r2SCAN run on Cr4NbTi (space group F-43m, #216) finished: volume = 13.5 Å³ per atom